First-principles data

When orthorhombic Al₂S₄Sr in No. 66 is calculated with an optimally tuned hybrid (PBE-based), the tuned share of exact exchange at short range is 37.4 % and the spread of the Wannier function that it's tuned on is 2.02 Å².
We ran an optimally tuned hybrid (PBE-based) on tetragonal Br₂Li₄O in No. 139 and found that its tuned share of exact exchange at short range is 33.0 % and its spread of the Wannier function that it's tuned on is 1.00 Å².
We ran an optimally tuned hybrid (PBE-based) on Na2HgSiTe4 in I-42m and found that its tuned share of exact exchange at short range is 31.3 % and its spread of the Wannier function that it's tuned on is 3.05 Å².
We ran an optimally tuned hybrid (PBE-based) on monoclinic AgCdInS₃ in No. 8 and found that its tuned share of exact exchange at short range is 28.1 % and its spread of the Wannier function that it's tuned on is 2.25 Å².
We ran an optimally tuned hybrid (PBE-based) on trigonal Mg₃Nb₆O₁₁ in No. 164 and found that its tuned share of exact exchange at short range is 12.9 % and its spread of the Wannier function that it's tuned on is 4.92 Å².
We ran an optimally tuned hybrid (PBE-based) on trigonal As₂SrZn₂ in No. 164 and found that its tuned share of exact exchange at short range is 25.0 % and its spread of the Wannier function that it's tuned on is 3.91 Å².
When hexagonal La₂O₉Si₃ in No. 176 is calculated with an optimally tuned hybrid (PBE-based), the tuned share of exact exchange at short range is 33.2 % and the spread of the Wannier function that it's tuned on is 0.96 Å².
When monoclinic As₄Si₂Sr₃ in No. 15 is calculated with an optimally tuned hybrid (PBE-based), the tuned share of exact exchange at short range is 29.1 % and the spread of the Wannier function that it's tuned on is 3.52 Å².
When monoclinic O₈SnZr₃ in No. 3 is calculated with an optimally tuned hybrid (PBE-based), the tuned share of exact exchange at short range is 24.8 % and the spread of the Wannier function that it's tuned on is 1.06 Å².
We ran an optimally tuned hybrid (PBE-based) on tetragonal As₄MgSn₂Zn in No. 82 and found that its tuned share of exact exchange at short range is 25.5 % and its spread of the Wannier function that it's tuned on is 3.46 Å².
When monoclinic Ag₂Ga₂Se₃Te in No. 5 is calculated with an optimally tuned hybrid (PBE-based), the tuned share of exact exchange at short range is 31.1 % and the spread of the Wannier function that it's tuned on is 3.06 Å².
We ran an optimally tuned hybrid (PBE-based) on rhombohedral CdInPSe in No. 160 and found that its tuned share of exact exchange at short range is 23.5 % and its spread of the Wannier function that it's tuned on is 3.59 Å².
We ran an optimally tuned hybrid (PBE-based) on tetragonal Al₂GeMgN₄ in No. 121 and found that its tuned share of exact exchange at short range is 25.5 % and its spread of the Wannier function that it's tuned on is 1.33 Å².
We ran an optimally tuned hybrid (PBE-based) on rhombohedral CdMgSeTe in No. 160 and found that its tuned share of exact exchange at short range is 34.0 % and its spread of the Wannier function that it's tuned on is 3.36 Å².
When argutite (GeO₂) is calculated with an optimally tuned hybrid (PBE-based), the tuned share of exact exchange at short range is 26.7 % and the spread of the Wannier function that it's tuned on is 0.78 Å².
When orthorhombic AlScTe₃ in No. 36 is calculated with an optimally tuned hybrid (PBE-based), the tuned share of exact exchange at short range is 33.7 % and the spread of the Wannier function that it's tuned on is 3.08 Å².